First-principles data

| crystal | space group | system | method | remark | result |
|---|---|---|---|---|---|
| orthorhombic VAlF5(0 0 1) | Immm | t_film = 7.6 Å | r2SCAN | - | net magnetization 0.43 μB per atom |
| ZrNH | F-43m | (110) surface, 8.8 Å film | HISS | - | theoretical minimum direct band gap 2.785 eV |
| chalcopyrite ZnSnAs2 | I-42d | Ni incorporated on the Zn sublattice, 1-in-8 replacement | LDA | doubtful: the moment doesn't fit the electron count, so bands are partly filled on this k-mesh | total spin magnetic moment of the cell 0.627 μB; largest on-site spin moment 0.261 μB |
| Cu3Au-type VIr3 | - | Mn incorporated on the Ir sublattice, 1-in-24 replacement | PBEsol | - | DOS near E_F (about ±0.4 eV) 0.665 states/eV per atom; degree of spin polarisation around E_F -5.82 %; total spin magnetic moment of the cell 1.483 μB; largest on-site spin moment 1.788 μB |
| ThCr2Si2-type GdIr2Si2 | - | Ga incorporated on the Si sublattice, 1-in-10 replacement | HSE06 | not the ground state | substitutional energy 0.73 eV |
| Hf6C3N2O | P-1 | neutral N vacancy, 36-atom cell, from the pure elements | PBEsol | - | defect formation energy 3.36 eV |
| orthorhombic WMo2Ge4Si2(0 1 0) | Fmm2 | t_film = 12.1 Å | r2SCAN | - | γ_surf 1.76 J/m2 |
| orthorhombic Mg5Y6Bi | Immm | neutral Bi on the Mg site (site 1 of 3), 24 atoms per supercell | HISS | - | DOS near E_F (about ±0.4 eV) 0.527 states/eV per atom |
| orthorhombic perovskite ScAlO3 | - | Ca incorporated on the Sc sublattice, 1-in-8 replacement | r2SCAN | - | unit cell dimension a 5.248 Å; lattice parameter b 7.209 Å; unit-cell parameter c 4.970 Å; average nearest-neighbor distance at the 8-coordinate dopant site 2.384 Å; atomic volume change ΔΩ/Ω_0 1.284 % |
| monoclinic Ga3Al4As7 | Cm | - | PBEsol+D3(BJ) | - | theoretical max. energy gap near E_F 1.203 eV; theoretical HOMO-LUMO energy gap ΔE_HL 1.203 eV |
| tetragonal HfSb2(1 0 1) | I4/mcm | t_film = 11.3 Å | LDA | - | theoretical E_gap 0.00 eV |
| monoclinic ordered Mg0.5Cd0.5Te(0 1 0) | Cm | t_film = 9.2 Å | BLYP | doubtful: it includes the strain energy of another functional's geometry | γ_surf 0.23 J/m2 |